{"compound": "4H-SiC", "system": "Be-Cl pair (Be_Si–Cl_C), in its lowest form at each charge", "method": "DD-r²SCAN", "remark": "not checked against measurements", "minimum principal component of the elastic dipole tensor, charge state +1, Fermi level at the valence band maximum (positive for expansion) [eV]": 6.8, "intermediate principal value of the elastic dipole tensor (positive = expansive) for charge state +1, Fermi level at the VBM [eV]": 11.3, "largest elastic dipole eigenvalue at charge +1, Fermi energy at the valence-band maximum (positive if the lattice expands) [eV]": 12.1}
{"compound": "interstitial H at the Σ5 (310)[001] symmetric tilt grain boundary in θ-CuAl2", "system": "1.1 solute atoms per nm²", "method": "LAK + Landauer transport", "remark": "the same calculation in r2SCAN missed its lab check on pure metals' clean boundaries; may include another fault beside the boundary; the solute hardly binds there; the solute's site lies off the boundary plane; may not be converged", "solute-induced increase in specific grain boundary resistance [fΩ m²]": 0.039, "area-specific resistance [fΩ m²]": 0.563, "R̄ [%]": 33.9, "G/A (Landauer) [×10¹⁵ S/m²]": 0.6020}
{"compound": "wurtzite GaN", "space_group": "P63mc", "system": "N on the Ga site, charge -2, spin 1, about C1 symmetry, nucleus: Ga with 4 N at 1.91 to 1.94 Å, 2.72 Å from the atom with the most spin", "method": "r²SCAN on HSE06 geometries", "remark": "the state is in doubt; the ground state is unsure", "⁶⁹Ga nuclear quadrupole coupling eQV_zz/h [MHz]": 22.4, "local spin population from Voronoi analysis [electrons]": 0.050}
{"compound": "SiH4(ads) → SiH3(ads) + H(ads) on Me-amd-precovered (1.9 nm⁻²) Ni/Si-terminated NiSi(111)", "system": "1.54 nm² cell, Me-amd: N,N'-dimethylacetamidinate", "method": "optB88-vdW//rev-vdW-DF2", "remark": "the same calculation in rev-vdW-DF2 missed its lab check on clean surfaces' barriers; the search may have missed a lower arrangement of the layer; the clean surface's cell may differ in width; the clean surface's value is doubtful; it binds differently on the clean surface", "change in apparent activation energy relative to the clean surface, both measured from the gas phase [eV]": 0.23}
{"compound": "amorphous Ga-Zn oxide (Ga:Zn = 5:1)", "system": "O atom (bonded to 3 Ga; 2.36 Å from the defect) at interstitial H (charge -1; as a hydroxyl; nearest metals Ga at 2.4 Å, Ga at 2.6 Å, Ga at 2.7 Å, Zn at 3.0 Å and Ga at 3.2 Å)", "method": "r2SCAN", "remark": "not checked against measurements; a learned potential made the glass; metals trap two of the electrons; without the cell's charged background, about 0.2 eV higher per unit of positive charge; with the core hole its sign may differ", "initial-state contribution to the O 1s binding energy shift from the average over O atoms in the defect-free film [eV]": -0.59, "initial-state ΔBE(O 1s) vs. the same atom without the defect [eV]": -0.46}
{"compound": "ordered ZnSe0.25S0.75", "space_group": "P-43m", "system": "Cl at the Se position, an ordered alloy", "method": "r²SCAN with HSE06 band edges", "remark": "this method missed its lab check", "maximum stable charge state, q_max [e]": 1, "lowest thermodynamically stable charge state [e]": 0.00}
{"compound": "alpha-Al2O3", "system": "Ge-Zn pair (Ge_Al–Zn_Al), in its lowest form at each charge", "method": "HSE06", "remark": "the supercell may bias an open shell's anisotropy; not checked against measurements", "minimum principal component of the elastic dipole tensor, charge state +1, Fermi level at the valence band maximum (positive for expansion) [eV]": 5.2, "intermediate principal value of the elastic dipole tensor (positive = expansive) for charge state +1, Fermi level at the VBM [eV]": 8.3, "largest elastic dipole eigenvalue at charge +1, Fermi energy at the valence-band maximum (positive if the lattice expands) [eV]": 14.6}
{"compound": "an extra Ir atom in amorphous SiO2 of ordinary density, built by bond switching", "system": "charge 0, mean over cells", "method": "HSE06 on r²SCAN geometries", "remark": "not checked against measurements; the glass is a bond-switching model", "Em (10 Å, from lowest-energy site) [eV]": 2.13}
{"compound": "α-cristobalite SiO2(101) surface with 4.9 single silanol groups per nm²", "system": "band of the antisymmetric deformation of CH3 bonded to C (2 modes per cell) at the reacting site after the step O-H* + Hf(MeCp)2Me(OMe) → O-Hf(MeCp)Me(OMe)* + MeCpH, 1.6 nm² cell", "method": "r²SCAN+rVV10", "remark": "such values missed their lab check in r2SCAN+rVV10; the product may have lower forms", "harmonic wavenumber of the lowest mode in the band [cm^-1]": 1470, "upper end of the band's harmonic frequency range [cm^-1]": 1493, "harmonic vibrational frequency for an electric field normal to the surface [cm^-1]": 1480, "harmonic IR band position for light polarized parallel to the surface [cm^-1]": 1485}
{"compound": "Ni", "space_group": "Fm-3m", "system": "kink in the close-packed A ledge with a square microfacet on the (111) surface plane, unreconstructed, from the vicinal (659) surface with kinks 8.6 Å apart and terraces 8.1 Å wide", "method": "r²SCAN+rVV10 on rescaled PBEsol geometries", "remark": "this method missed its lab check", "kink creation energy [meV]": 175, "average thermal kink spacing estimated at 25 °C for non-interacting kinks [nm]": 110, "average thermal kink spacing estimated at 200 °C for non-interacting kinks [nm]": 9.2, "average thermal kink spacing estimated at 400 °C for non-interacting kinks [nm]": 2.8}
{"compound": "the reaction CH2F2* → CHF2* + H* on Rh(100)", "method": "harmonic transition-state theory on rev-vdW-DF2", "remark": "this method missed its lab check on barriers", "log10 of the forward rate coefficient in s⁻¹ at 200 °C": 7.6, "log10 of the forward rate coefficient in s⁻¹ at 300 °C": 8.4, "log10 of the forward rate coefficient in s⁻¹ at 400 °C": 8.9, "lg(k_rev/s⁻¹) at 300 °C, site-normalised, unit coverages": 5.3, "log10 of the reactive sticking coefficient at 300 °C": -4.7}
{"compound": "reaction SiCl4* → SiCl3* + Cl* on Si-terminated MnP-type RhSi(011) (axes b < a < c) precovered with 20.2 Rh per nm²", "system": "1.58 nm² cell", "method": "r²SCAN+rVV10//rev-vdW-DF2", "remark": "the same calculation in rev-vdW-DF2 missed its lab check on clean surfaces' barriers; the saddle is mainly another motion than the bond's breaking", "activation barrier relative to the adsorbed reactant [eV]": 0.17, "apparent activation energy relative to the gas-phase reactant [eV]": -0.91}
{"compound": "regular Ge–Ge bond near the Ge(001)/GeO2 interface", "system": "1.1 Å into the Ge from interface 1, total charge 0, reaction: Ge-Ge + HCl → Ge-Cl + H-Ge", "method": "r²SCAN + harmonic transition-state theory", "remark": "one path at one site in one model; may include a change elsewhere in the stack; an end point may not be fully relaxed; the path dips below its end; only H's modes are counted; no tunnelling; not checked against measurements", "KIE (kH/kD) of the reverse reaction at 125 °C": 2.2, "KIE (kH/kD) of the reverse reaction at 400 °C": 1.7}
{"compound": "CoCl2 on Al/Co-terminated CoAl(110) at an initial Al adatom coverage of 14.3 × 10¹⁴ cm⁻²", "system": "0.91 nm² cell", "method": "rev-vdW-DF2", "remark": "an adsorbed state may be short-lived; it may split as it lands", "net adsorbate charge (Bader partitioning of the electron density) [e]": -3.16, "adsorption-induced work function change [eV]": 0.79, "highest harmonic vibrational frequency of the adsorbate [cm^-1]": 297}
{"compound": "non-crystalline Ga-Zn oxide of metal composition Ga:Zn = 1:2", "system": "Ga atom (with a share of the trapped electrons; neighbours O at 1.89, 1.93 and 1.96 Å; nearest metal Ga at 2.52 Å; 1.64 Å from the defect) at an O vacancy with one H 2.8 Å away (charge -1; as H on metal; the missing O was bonded to 3 Ga; the metals nearest to the vacant site are Ga at 1.5 Å, Ga at 1.6 Å, Ga at 2.5 Å, Zn at 3.3 Å and Zn at 3.7 Å)", "method": "r2SCAN", "remark": "not checked against measurements; a learned potential made the glass; metals trap two of the electrons, and in HSE06 such forms are almost never as stable as charge +1; without the cell's charged background, about 0.2 eV higher per unit of positive charge; with the core hole its sign may differ", "initial-state contribution to the Ga 1s binding energy shift from the average over Ga atoms in the defect-free film [eV]": 0.19, "initial-state ΔBE(Ga 1s) vs. the same atom without the defect [eV]": -0.04}
{"compound": "zincblende GaSb", "space_group": "F-43m", "system": "Ga on the Sb site, net spin 1 μB at charge -1 and 0 μB at charge -2", "method": "HISS", "ΔQ (-1/-2) [amu^½ Å]": 2.19, "largest atom displacement on changing charge state, -1/-2 [angstrom]": 0.10}
{"compound": "amorphous In-Zn oxide (In:Zn = 1:3)", "system": "O atom (bonded to 1 In and 3 Zn; 2.86 Å from the defect) at an O vacancy with one H 3.2 Å away (charge -1; as H on metal; the missing O was bonded to 4 Zn; the metals nearest to the vacant site are Zn at 1.5 Å, Zn at 1.6 Å, Zn at 2.0 Å, Zn at 2.7 Å and Zn at 3.2 Å)", "method": "r2SCAN", "remark": "such values missed their lab check; a learned potential made the glass; it may ionize in a larger cell; metals trap two of the electrons, and in HSE06 such forms are almost never as stable as charge +1", "¹⁷O C_Q [MHz]": 1.47, "asymmetry ηQ of the quadrupole coupling tensor": 0.37}
{"compound": "β-Ga2O3(010) (clean surface)", "system": "etch step *Ga + *OH + HBr(g) → *Ga-Br + H2O(g) (HBr turning OH into H2O; once the site has reacted with 1 HBr), 1.37 nm² cell", "method": "rev-vdW-DF2//r²SCAN+rVV10", "remark": "not checked against measurements; the surface is metastable, as it has a lower form", "E_ads = E(surface + reactant) − E(surface) − E(reactant) [eV]": -0.58, "energy of the separated products relative to the separated reactants [eV]": -0.10, "ΔE_rxn from isolated reactants to adsorbed products (before desorption) [eV]": -1.26}
{"compound": "interstitial hydrogen in amorphous indium tin oxide (In:Sn = 9:1)", "system": "153-atom sample no. 6, Fermi level at the conduction band minimum, against ½H2", "method": "HSE06 (relaxed in HSE06)", "remark": "a learned potential made the glass; not checked against measurements", "E_f at the most stable site (q = +1) [eV]": -1.84, "formation energy at the most stable site in charge state -1 (hydride only at charge -1) [eV]": 1.21}
{"compound": "a 2-atom Fe cluster on bare MgO(100)", "system": "unreacted with the surface", "method": "rev-vdW-DF2", "remark": "the same calculation in r2SCAN+rVV10 missed its lab check; the heaped form may be barely stable, or a saddle", "total energy difference, heaped or upright configuration minus flat-lying configuration [eV]": 0.44}
{"compound": "germanium dangling bond with two Ge neighbors and one O neighbor, near the interface between Ge(001) and Al2O3", "system": "0.3 Å into the Ge from interface 2, the lower (001) face of Ge against Al2O3, total charge 0, reaction: Ge-H + HF → Ge-F + H2", "method": "r²SCAN+rVV10", "remark": "one path at one site in one model; the reactants have a lower arrangement; not checked against measurements", "Ea (forward) [eV]": 1.28}
{"compound": "bare rutile TiO2(110)", "system": "ordered monolayer of the carboxylic acid C12H22O2 (R-COOH → RCOO* + H*, R = undec-10-enyl, H* on a surface anion), 2.61 molecules per nm², 1 per cell", "method": "rev-vdW-DF2", "remark": "sensitive to the slab's thickness", "number of gauche dihedrals in the tail chains [per cell]": 0, "mean number of surface anchoring bonds [per molecule]": 2, "bond length ⟨r(O_mol–Ti_surf)⟩ [angstrom]": 2.08}
{"compound": "OsAl", "space_group": "Pm-3m", "system": "freestanding (110) thin film (t = 0.85 nm), 4 atomic layers, 300 K, current along [001]", "method": "r2SCAN", "remark": "not checked against measurements", "ballistic conductance per width G/W at -0.2 eV relative to the Fermi level [G₀/nm]": 12.1, "ballistic conductance per width G/W at -0.1 eV relative to the Fermi level [G₀/nm]": 11.8, "ballistic conductance per width G/W at +0.1 eV relative to the Fermi level [G₀/nm]": 12.6, "ballistic conductance per width G/W at +0.2 eV relative to the Fermi level [G₀/nm]": 12.8}
{"compound": "beta-Si3N4", "system": "P-O pair (P_Si–O_i), net spin 1 μB at charge -2 and 0 μB at charge -3, in a metastable form at charge -3", "method": "HISS", "remark": "one charge is never the lowest (negative U); one vibration describes it poorly; such barriers missed their lab check, and real ones can be far lower", "classical electron capture barrier at charge -2 from the configuration coordinate diagram [eV]": 0.91, "Marcus barrier for electron capture in charge state -2 [eV]": 0.10, "Marcus hole-capture barrier, q = -3 [eV]": 1.18}